Cs5RbPtTe2 (space group Pm); r²SCAN+rVV10; compression modulus 15 GPa